Computed values

crystal & system & theory & remark & result \\
\hline
amorphous InGaZnO$_{4}$ & O atom (neighbours Ga at 1.92 Å (which has 5 O), In at 2.18 Å (4 O), In at 2.35 Å (6 O), In at 2.36 Å (6 O); 4.12 Å from the defect) at an O vacancy with one H 2.5 Å away (charge 0; as H on metal; the missing O was bonded to 2 In and 2 Zn; the metals nearest to the vacant site are In at 2.3 Å, Zn at 2.4 Å, Zn at 2.4 Å, In at 2.8 Å and Zn at 2.9 Å) & LAK on r2SCAN geometries & a learned potential made the glass; it may ionize in a larger cell; this form is never the stable one in HSE06 & s-channel spin population in the atom's projector augmented-wave sphere 0.013 electrons; spin-up minus spin-down p occupancy of the atom's PAW sphere 0.052 electrons \\
amorphous Al3O3N & reaction Al-O + H2 → Al-H + H-O of one molecule with one Al-O bond, at one 1.78 Å bond picked for a low product, with the attacked Al bonded to 4 O and 1 N, and the leaving O to 3 Al at angles of 131° and 134° to the bond & r2SCAN on r2SCAN+rVV10 geometries & barely checked against measurements; a learned potential made the glass; other bonds change too; probably about 0.2 eV too low, to judge by coupled cluster on molecules; the search is unsure in glasses with a metal; the attacked bond doesn't fully break & transition state energy E$_{TS}$ (referenced to the free gas and pristine glass) 1.76 eV; energy barrier relative to the most stable pre-reaction complex at the bond 0.93 eV \\
α-quartz silica & hafnium–fluorine complex (Hf$_{Si}$–F$_{i}$), spin-polarized, total moment 0 μB at charge state +1 and 1 μB at charge state 0, not the lowest-energy structure but a metastable one at charge state +1 & r²SCAN & the same atoms are lower as another defect; one charge would lose its carrier to a band; this method missed its lab check & (0/1+) charge transition level above the VBM -0.65 eV; (0/1+) charge transition level below the CBM 7.26 eV \\
gaseous TiCl4(PMe3) & name: tetrachloro(trimethylphosphine)titanium & binary-encounter-Bethe (BEB) theory on G0W0 levels//ωB97X-D3(BJ) & not checked against measurements & Maxwell-averaged electron ionisation rate coefficient ⟨σv⟩ at T$_{e}$ = 2 eV 6.9e-16 m³/s; Maxwell-averaged electron ionisation rate coefficient ⟨σv⟩ at T$_{e}$ = 3 eV 6.2e-15 m³/s; Maxwell-averaged electron ionisation rate coefficient ⟨σv⟩ at T$_{e}$ = 5 eV 4.2e-14 m³/s; Maxwell-averaged electron ionisation rate coefficient ⟨σv⟩ at T$_{e}$ = 10 eV 2.2e-13 m³/s \\
reaction [Cd(C$_{2}$H$_{4}$NO$_{2}$)(H$_{2}$O)$_{4}$]⁺ + C$_{2}$H$_{4}$NO$_{2}$⁻ ⇌ [Cd(C$_{2}$H$_{4}$NO$_{2}$)$_{2}$(H$_{2}$O)$_{2}$] + 2 H$_{2}$O in aqueous solution & ligand, in any protonation state: glycinate & ωB97M-V/C-PCM//B3LYP-D4 with no outer waters & the same calculation in ωB97M-V/SMD missed its lab check & log K for binding at 25 °C 13.5 \\
insertion reaction CuI + SiF$_{2}$ → Cu(SiF$_{2}$I) in the gas phase & - & transition-state theory with Eckart tunneling on r2SCAN-D4//ωB97X-D3(BJ) & the same calculation in ωB97M-V missed its lab check on rates; in ωB97M-V at 300 °C it's limited by collisions, so only an upper bound; part of the path wasn't followed, so the barrier may be higher; overstated, as the saddle lies below the reactants; may be far slower at low pressure & log10(k$_{∞}$/cm³ molecule⁻¹ s⁻¹) at 100 °C -9.5; log10(k$_{∞}$/cm³ molecule⁻¹ s⁻¹) at 200 °C -9.4; log10(k$_{∞}$/cm³ molecule⁻¹ s⁻¹) at 300 °C -9.4; log10(k$_{∞}$/cm³ molecule⁻¹ s⁻¹) at 400 °C -9.4 \\
A-lanthanum oxide & aluminum–vacancy complex (Al$_{La}$–v$_{O}$), charge +1, spin 1/2, on the O site with 6 La at a mean 2.73 Å, about Cs symmetry, nucleus: La with 6 O at 2.32 to 2.70 Å, 4.15 Å from the atom with the most spin, mean of 2 alike & r2SCAN on HSE06 geometries & the isotropic part lacks core polarization & ¹³⁹La isotropic hyperfine coupling constant 126 MHz; axial component T of the ¹³⁹La A-tensor (A∥ = a$_{iso}$ + 2T) 16.8 MHz \\
zinc-blende gallium arsenide & arsenic–beryllium complex (As$_{Ga}$–Be$_{Ga}$), charge state -1 & r²SCAN & - & Bader atomic charge at a single As site (distance to defect centre: 1.4 Å) -0.77 e; Bader atomic charge at a single As site (distance to defect centre: 2.0 Å) 0.21 e; q$_{Bader}$(As) averaged over 2 atoms 3.0 Å from the defect center -0.91 e; q$_{Bader}$(As) averaged over 2 atoms 3.2 Å from the defect center -0.56 e; q$_{Bader}$(Ga) averaged over 2 atoms 3.5 Å from the defect center 0.66 e; Bader atomic charge at a single As site (distance to defect centre: 4.1 Å) -0.90 e \\